Computed values

With DFT (r2SCAN), we obtain for the (211) LaGa₆ surface [No. 125] a surface energy of 0.86 J/m².

Calculations on the (11-20) Ni₂ZnSn₂ surface [No. 164] (ISPIN = 1) with DFT (r2SCAN) yield a surface energy of 0.89 J/m².